Simulation summary

## Bi2BrI5 [Cm]
PBE+D3(BJ) results
lowest zone-centre optic mode frequency (negative when imaginary): 32.29 1/cm